- the gas-phase ion-pair formation e⁻ + MoCl5(SMe2) → MoCl5⁻ + Me2S⁺ + e⁻: PBE0-D3(BJ)//ωB97X-D3(BJ) (remark: not checked against measurements) minimum energy thermochemically required for the reaction at 0 K 5.25 eV
- the gas-phase dissociative electron attachment e⁻ + GeOF → GeF⁻ + O: PBE0-D3(BJ)//ωB97X-D3(BJ) (remark: not checked against measurements) minimum energy thermochemically required for the reaction at 0 K 2.93 eV
- EI fragmentation V(OH)3 + e⁻ → [OH]⁺ + V(OH)2 + 2e⁻ (gas phase): CCSD(T)//ωB97X-D3(BJ) (remark: not checked against measurements) minimum energy thermochemically required for the reaction at 0 K 16.91 eV
- the gas-phase dissociative ionization e⁻ + Sr(O2CH)2 → Sr(O2CH) + O2CH⁺ (rearranged) + 2 e⁻: B2GP-PLYP-D3(BJ)//ωB97X-D3(BJ) (remark: not checked against measurements) minimum energy thermochemically required for the reaction at 0 K 13.13 eV
- Ru(CO)4⁻ + F dissociation channel of electron attachment to an isolated RuF(CO)4 molecule: r2SCAN-D4//ωB97X-D3(BJ) (remark: not checked against measurements) minimum energy thermochemically required for the reaction at 0 K 1.48 eV
- the gas-phase ion-pair formation e⁻ + Fe(CO)4(NCMe) → Fe(CO)4⁻ + MeCN⁺ + e⁻, NCMe: acetonitrile: r2SCAN-D4//ωB97X-D3(BJ) (remark: not checked against measurements; the double hybrid and the other functionals disagree) minimum energy thermochemically required for the reaction at 0 K 10.25 eV
- AsO2⁻ + Cl dissociation channel of electron attachment to an isolated AsO2Cl molecule: CCSD(T)//ωB97X-D3(BJ) (remark: not checked against measurements) minimum energy thermochemically required for the reaction at 0 K -0.90 eV
- the gas-phase dissociative ionization e⁻ + HfH2F → HfHF + H⁺ + 2 e⁻: B2GP-PLYP-D3(BJ)//ωB97X-D3(BJ) (remark: not checked against measurements; a structure keeps a stray imaginary mode) minimum energy thermochemically required for the reaction at 0 K 16.77 eV
- gas-phase dissociative electron attachment e⁻ + ZnEtI → ZnI + C2H5⁻: r2SCAN-D4//ωB97X-D3(BJ) (remark: not checked against measurements) minimum energy thermochemically required for the reaction at 0 K 3.03 eV
- gas-phase dissociative ionization e⁻ + TiEtCl → TiCl⁺ + C2H5 + 2 e⁻: ωB97M-V//ωB97X-D3(BJ) (remark: not checked against measurements) minimum energy thermochemically required for the reaction at 0 K 9.46 eV
- gas-phase dissociative electron attachment e⁻ + ZnEt(OH) → Zn(OH) + C2H5⁻: r2SCAN-D4//ωB97X-D3(BJ) (remark: not checked against measurements) minimum energy thermochemically required for the reaction at 0 K 3.19 eV
- gas-phase dissociative electron attachment e⁻ + SiEtF → SiF⁻ + C2H5: CCSD(T)//ωB97X-D3(BJ) (remark: not checked against measurements) minimum energy thermochemically required for the reaction at 0 K 2.20 eV
- reaction BHFCl(g) + e⁻ → BFCl⁺(g) + H(g) + 2e⁻: CCSD(T)//ωB97X-D3(BJ) (remark: not checked against measurements) minimum energy thermochemically required for the reaction at 0 K 12.39 eV
- dipolar dissociation (DD) channel e⁻ + IrHCl3 → Cl⁻ + [IrHCl2]⁺ + e⁻ (gas phase): ωB97M-V//ωB97X-D3(BJ) (remark: not checked against measurements) minimum energy thermochemically required for the reaction at 0 K 8.51 eV
- gas-phase dissociative ionization e⁻ + Sn(iPr) → Sn⁺ + iPr + 2 e⁻: PBE0-D3(BJ)//ωB97X-D3(BJ) (remark: not checked against measurements) minimum energy thermochemically required for the reaction at 0 K 8.95 eV
- gas-phase dissociative electron attachment e⁻ + TeH(iPr) → Te(iPr)⁻ + H: r2SCAN-D4//ωB97X-D3(BJ) (remark: not checked against measurements) minimum energy thermochemically required for the reaction at 0 K 0.95 eV